{"formula": "Bi2SrO6", "sg": "P-31m", "case": "uniaxially strained by +3% along [0001], zero transverse strain", "xc": "BLYP", "energy relative to the unstrained cell [meV/atom]": 3.325, "uniaxial stress, positive in tension [GPa]": 2.004}
{"formula": "defect chalcopyrite zinc thiogallate", "case": "-0.5% [100] uniaxial strain", "xc": "r²SCAN", "calculated smallest direct gap [eV]": 2.934}
{"formula": "Li3SI", "sg": "R3", "xc": "r2SCAN+D4", "energy of formation [eV per atom]": -1.48}
{"formula": "Mo2Te3S", "case": "sheet", "xc": "HSE", "remark": "doubtful", "electron affinity [eV]": 3.95}
{"formula": "Sn2ScNaO6", "sg": "C2/m", "xc": "GGA-PBE", "hole mass (harmonic mean over directions) [m_e]": 2.610}
{"formula": "Zn3SeTe2", "sg": "C222", "xc": "PET-OMat-S (machine-learned potential)", "energy of formation [eV per atom]": -0.39}
{"formula": "ordered In0.5Ga0.25Al0.25N", "sg": "Cm", "xc": "GGA-PBE", "calculated smallest direct gap [eV]": 0.617}
{"formula": "CuBe3", "sg": "C2/m", "case": "under biaxial strain of -1% in the (010) plane", "xc": "LDA", "longest distance from Cu to its first shell of neighbours [Å]": 2.694, "strain normal to the (010) plane [%]": 1.349}
{"formula": "Ga3Al5N8", "sg": "Pm", "xc": "r²SCAN", "volume [Å³ per atom]": 10.8}
{"formula": "WMoS3Se", "sg": "P3m1", "xc": "PBE+D3(BJ)", "lowest optical phonon at the zone centre (negative if imaginary) [cm⁻¹]": 31.58, "mean electronic relative permittivity": 12.62, "long-wavelength refractive index (mean over directions)": 3.553}
{"formula": "Sn5Si9", "sg": "R3m", "case": "-2.4% [11-20] uniaxial strain", "xc": "PET-OMAD-S (machine-learned potential)", "volume [Å³ per atom]": 24.5}
{"formula": "ordered GaP0.5As0.5", "sg": "P3m1", "case": "[11-20], [1-100] shear strain component = +4.5%", "xc": "GFN1-xTB (tight binding)", "energy relative to the unstrained cell [meV/atom]": 5.120, "shear stress [GPa]": 1.584}
{"formula": "zinc blende indium nitride", "xc": "GGA-PBEsol", "remark": "doubtful: it includes the strain energy of another functional's geometry", "energy of formation [eV per atom]": -0.02, "experimental value": "InN (P63mc): formation enthalpy = -4.1 kcal/mol (298.15 K)"}
{"formula": "NbSe2", "case": "sheet", "xc": "GGA-PBE", "density of states within about 0.2 eV of the Fermi level [states/eV per atom]": 0.901}
{"formula": "CdPb2SeTe2", "sg": "I4mm", "case": "under biaxial strain of +1% in the (001) plane", "xc": "GGA-PBE", "remark": "doubtful", "density of states within about 0.2 eV of the Fermi level [states/eV per atom]": 0.060}
{"formula": "cobalt(II) bromide (CoBr2)", "case": "nanosheet", "xc": "HSE", "calculated band gap [eV]": 3.51}
{"formula": "ordered AlP0.5As0.5", "sg": "R3m", "xc": "r2SCAN+D3(BJ)", "energy of formation [eV per atom]": -0.66}
{"formula": "bismuth antimonide (BiSb)", "sg": "P63mc", "xc": "rSCAN", "volume [Å³ per atom]": 42.1}
{"formula": "Zn5CdSeTe5", "sg": "P3m1", "xc": "GGA-PBEsol", "bulk modulus [GPa]": 49}
{"formula": "BiCs3SbBr9", "sg": "P3m1", "case": "-1.2% [1-100] uniaxial strain", "xc": "GGA-PBE", "lattice constant a [Å]": 8.119, "lattice constant c [Å]": 10.05, "density [g/cm³]": 4.161, "mean distance to the nearest neighbour [Å]": 3.062, "shortest distance from Bi to its first shell of neighbours [Å]": 2.777, "longest distance from Bi to its first shell of neighbours [Å]": 2.997}
{"formula": "LuGa2AlO6", "sg": "R3", "xc": "WC", "remark": "doubtful: it includes the strain energy of another functional's geometry", "energy of formation [eV per atom]": -2.62}
{"formula": "GaTlSSe", "case": "nanosheet", "xc": "GGA-PBEsol", "remark": "doubtful", "ionization potential [eV]": 5.58}
{"formula": "Li6O2ClBr", "sg": "P4/mmm", "xc": "GGA-PBE", "elastic constant C33 [GPa]": 88.75, "elastic constant C44 [GPa]": 44.46, "Poisson's ratio (Hill average)": 0.208, "longitudinal speed of sound in a polycrystal [km/s]": 6.264, "transverse speed of sound in a polycrystal [km/s]": 3.803, "elastic Debye temperature [K]": 543.5}
{"formula": "ordered In0.5GaAl0.5O3", "sg": "R3", "case": "R3-ordered, unlike-pair fraction 77%", "xc": "r²SCAN", "remark": "doubtful: it includes the strain energy of another functional's geometry", "energy relative to the R3 order with 54% unlike pairs [meV/atom]": 13.33}